Simulation summary

When the P4/mmm TiAl(101)/P3121 GaPO4(0001) interface is calculated with r2SCAN+rVV10, the shortest interfacial contact distance is 1.97 Å and the interface dipole is -1.00 eV. We ran r2SCAN+rVV10 on the I4/mmm Ba2HfS4(001)/Fd-3m Si(100) interface, lattice match 4 and found that its shortest interfacial contact distance is 2.18 Å and its interface dipole is -2.04 eV. We ran r2SCAN+rVV10 on Fddd BaAu2P4(001) on P4/nmm SrTiN2(001) and found that its shortest interfacial contact distance is 1.67 Å. We ran r2SCAN+rVV10 on the Cmcm ZrSi2(010)/Pnnm InS(100) interface and found that its shortest interfacial contact distance is 2.17 Å and its interface dipole is -1.28 eV. We ran r2SCAN+rVV10 on the Pm-3m LaMg(100)/I-42d AgInS2(101) interface, lattice match 4 and found that its shortest interfacial contact distance is 2.52 Å and its interface dipole is -2.15 eV. We ran r2SCAN+rVV10 on the P4/nmm PaAs2(001)/Aem2 Bi2TeO5(100) interface and found that its shortest interfacial contact distance is 2.22 Å and its interface dipole is 1.33 eV. We ran r2SCAN+rVV10 on the Fm-3m Ag(110)/P-4m2 HgCdTe2(100) [zincblende (110)] interface, lattice match 2 and found that its shortest interfacial contact distance is 2.69 Å and its interface dipole is -0.572 eV. When the Fm-3m ScSe(100)/Fm-3m BaO(100) interface is calculated with r2SCAN+rVV10, the shortest interfacial contact distance is 2.01 Å and the interface dipole is 2.16 eV. When P213 CoSi(100) on P-3m1 CaCd2P2(0001) is calculated with r2SCAN+rVV10, the shortest interfacial contact distance is 2.41 Å and the interface dipole is 0.875 eV. When the Pm-3m LaZn(100)/Pnna GeAsSe(001) interface is calculated with r2SCAN+rVV10, the shortest interfacial contact distance is 2.81 Å and the interface dipole is -1.82 eV. We ran r2SCAN+rVV10 on the Fd-3m LaMg2(110)/F-43m BeS(110) interface and found that its shortest interfacial contact distance is 2.43 Å and its interface dipole is -0.633 eV. When the Fm-3m Pd(100)/P63mc InN(10-10) interface, lattice match 3 is calculated with r2SCAN+rVV10, the shortest interfacial contact distance is 2.06 Å and the interface dipole is 0.398 eV. We ran r2SCAN+rVV10 on the Pm-3m MgAu(110)/P4/nmm SmSF(001) interface and found that its shortest interfacial contact distance is 2.51 Å and its interface dipole is -0.690 eV. When P4/mmm TiAlN2(001) [rock salt (100)] on Fm-3m Mg2Sn(111) is calculated with r2SCAN+rVV10, the shortest interfacial contact distance is 2.24 Å and the interface dipole is -1.37 eV. When the I41/amd Mo2N(101)/Pbca HfO2(011) interface is calculated with r2SCAN+rVV10, the shortest interfacial contact distance is 2.08 Å and the interface dipole is 0.376 eV. When the Fm-3m HfC(100)/I-4 BAsO4(100) interface is calculated with r2SCAN+rVV10, the shortest interfacial contact distance is 2.08 Å and the interface dipole is -1.58 eV. When the I41/amd YSi2(001)/Fm-3m CaF2(111) interface is calculated with r2SCAN+rVV10, the shortest interfacial contact distance is 2.27 Å and the interface dipole is 1.10 eV. When the Fm-3m ZrB12(100)/Pnma Na2S5(011) interface, lattice match 3 is calculated with r2SCAN+rVV10, the shortest interfacial contact distance is 1.89 Å and the interface dipole is 0.327 eV. We ran r2SCAN+rVV10 on P4/mbm Hf3Ge2(111) on F-43m InSb(110) and found that its shortest interfacial contact distance is 2.85 Å and its interface dipole is -0.520 eV. When the Fm-3m LaMg3(110)/Pnma Ca2Ge(011) interface is calculated with r2SCAN+rVV10, the shortest interfacial contact distance is 3.10 Å and the interface dipole is 1.24 eV. When the P63/mmc NbSe2(0001)/Pn-3m Cu2O(111) interface is calculated with r2SCAN+rVV10, the shortest interfacial contact distance is 2.37 Å and the interface dipole is 0.875 eV. When the Cmc21 MoP2(111)/R3m GeTe(11-20) interface is calculated with r2SCAN+rVV10, the shortest interfacial contact distance is 2.38 Å and the interface dipole is 0.366 eV. We ran r2SCAN+rVV10 on the Pnma Co2Si(101)/Pm-3m Ca3PN(110) interface and found that its shortest interfacial contact distance is 1.72 Å and its interface dipole is 2.84 eV. When the Im-3m Nb(110)/R-3m CuInO2(01-12) interface is calculated with r2SCAN+rVV10, the shortest interfacial contact distance is 1.99 Å and the interface dipole is 0.627 eV.